Simulation summary

polar orthorhombic (Pca21) Hf0.5Zr0.5O2 with Ba on 6.25% of the cation sites and compensating vacancies on 3.12% of the O sites, stress-free, one quasi-random Hf15Zr15Ba2O62 cell by r²SCAN (remark: not checked against measurements) => calculated bandgap (counting any defect levels) 4.27 eV
180° domain boundary on (10-10) in wurtzite ZnO, the zigzag inversion boundary IDB*, at -1% biaxial strain across the polar axis by r2SCAN+rVV10 (remark: not checked against measurements; small changes of the gap are unreliable) => calculated bandgap (of a single domain, on the supercell's k-mesh) 1.20 eV, calculated bandgap (with the walls, on the supercell's k-mesh) 1.19 eV, VBM shift relative to a single domain 0.05 eV, conduction-band edge shift relative to a single domain 0.03 eV
tetragonal (P42/nmc) Hf0.5Zr0.5O2 with Nb on 12.5% of the cation sites and compensating vacancies on 3.12% of the cation sites, stress-free, one quasi-random Zr14Hf13Nb4O64 cell by r²SCAN (remark: not checked against measurements; the tetragonal cell is distorted, and is tetragonal only on average) => calculated bandgap (counting any defect levels) 3.63 eV
polar orthorhombic (Pca21) HfO2, (001) film at -2% biaxial strain, lowest unconstrained path found for polarization reversal in 32 formula units by HSE06 on r2SCAN+rVV10 geometries => calculated bandgap (at the transition state) 6.16 eV
TiO2 in the rutile structure with Y on 1 of the Ti sites and Cl on 1 of the O sites in 8 formula units, lowest arrangement found, stress-free, space group Cm by DD-PBE0 on r2SCAN+rVV10 geometries (remark: not checked against measurements; its symmetry isn't settled) => calculated bandgap 3.66 eV
rock salt Zn0.67Mg0.33O with Y on 8.33% of the cation sites and compensating vacancies on 4.17% of the cation sites, stress-free, one quasi-random Zn26Mg16Y4O48 cell by GGA-PBEsol (remark: the same calculation in HSE06 missed its lab check) => calculated bandgap (counting any defect levels) 1.86 eV
gadolinium-doped zinc blende AlN, 8.33 at.% on the cation sublattice, stress-free, one quasi-random Al44Gd4N48 cell by HSE06 on r2SCAN+rVV10 geometries (remark: this method missed its lab check; 4f levels left out) => calculated bandgap (counting any defect levels) 4.17 eV
wurtzite GaN with Ti on 12.5% of the cation sites and compensating vacancies on 4.17% of the cation sites, stress-free, one quasi-random Ga40Ti6N48 cell by HSE06 on r2SCAN+rVV10 geometries (remark: this method missed its lab check) => calculated bandgap (counting any defect levels) 2.79 eV